DFT results

[rVV10] NbIr4Al5 intermetallic (P4/mmm, No. 123), (101)-oriented surface, 8.7 Å thick (remark: doubtful: it includes the strain energy of another functional's geometry): surface energy = 2.58 J/m2
[r²SCAN] SrRh2Sn2 intermetallic (P4/nmm, No. 129), neutral vacancy on the rhodium sublattice (V_Rh) (5-fold site), relative to the pure elements, supercell of 30 atoms: defect formation energy = 1.16 eV
[r²SCAN] ordered Ga0.25Al0.75As (I-42m, No. 121), zinc on the aluminum site (Zn_Al) (site 1 of 2), 1 out of 15 (remark: doubtful): substitution energy = 1.33 eV
[r²SCAN] Y6GaSn2 (P-62m), (10-10) surface, 14.2 Å film: surface energy = 1.04 J/m2
[PET-OMAD-S (machine-learned potential)] Y2LuAu5 intermetallic (Amm2, No. 38): elastic Debye temperature = 197.0 K
[r²SCAN] CsRbAuP (P21/m): lattice constant a = 6.379 Å, lattice constant b = 6.579 Å, lattice constant c = 6.740 Å
[vdW-DF-cx] Ti3WRu2, (110) film, about 9 Å thick, with Ir for the outermost Ru: work function = 4.12 eV
[SCAN+rVV10] ZrInSb2 (Amm2), (010) surface, 4.0 Å film: computed band gap = 0.00 eV
[TASK] MgLaCu2 intermetallic (P63/mmc, No. 194), (10-10)-oriented surface, 7.9 Å thick (remark: doubtful): density of states within about 0.2 eV of the Fermi level = 0.636 states/eV per atom
[r²SCAN] Ni5In3 intermetallic (Cmmm, No. 65): lattice constant a = 6.941 Å, lattice constant b = 8.034 Å, lattice constant c = 4.003 Å, density = 9.491 g/cm³, mean distance to the nearest neighbour = 2.598 Å, mean distance from In to its 12 nearest neighbours = 2.730 Å
[DFT-LDA] BiIn2GaS6 (bismuth indium gallium sulfide) (P21/m, No. 11), (010)-oriented surface, 7.6 Å thick: electron affinity = 4.44 eV
[GGA-PBEsol] Ba2TiSnO6 (barium titanium tin oxide) (Fm-3m, No. 225), aluminum on the tin site (Al_Sn), 1 out of 4 (remark: doubtful): net spin moment of the cell = 0.313 μB, largest spin moment on one atom = 0.026 μB
[r²SCAN] CuIn intermetallic (C2/m, No. 12): density of states within about 0.4 eV of the Fermi level = 0.227 states/eV per atom
[r²SCAN] Chevrel-phase Mo3S4, selenium on the sulfur site (Se_S) (3-fold site), 1 out of 16: substitution energy = 0.29 eV
[r²SCAN] Pb3TiSn2O9 (P3m1), neutral Pb vacancy (site 1 of 3), 30-atom cell, from the pure elements: defect formation energy = 5.52 eV
[PBEsol+DMFT] cotunnite hafnia, titanium on the hafnium site (Ti_Hf), 1 out of 16: largest lasting moment of a d shell in the paramagnet = 0.012 μB, largest instantaneous moment of a d shell = 1.160 μB
[GGA-PBEsol] Ca3YAu4 intermetallic (Im-3m, No. 229): density of states within about 0.4 eV of the Fermi level = 0.624 states/eV per atom
[GGA-PBEsol] BeZn3Te2S2 (Cmm2, No. 35): volume = 21.9 Å³/atom
[HSE] Zr6PS9Te2, 2D form, long dopant–dopant distance: electron affinity = 4.82 eV
[GGA-PBEsol] V3RuTe6 (R-3) (remark: not the ground state): net moment = 0.51 μB/atom
[r²SCAN+D3(BJ)] Nb3Se2 (niobium selenide) (I4/mmm, No. 139), 2D form, 1 layer thick: density of states within about 0.2 eV of the Fermi level = 0.342 states/eV per atom
[HSE] Hf2NbMoC4 (hafnium niobium molybdenum carbide) (R3m, No. 160), (11-20)-oriented surface, 4.8 Å thick: computed band gap = 0.00 eV
[HSE] YGeS(100) slab (P4/nmm, No. 129), 11.2 Å thick: work function = 4.27 eV
[optPBE-vdW] CaCo2SiP (I4mm): density of states within about 0.4 eV of the Fermi level = 0.633 states/eV per atom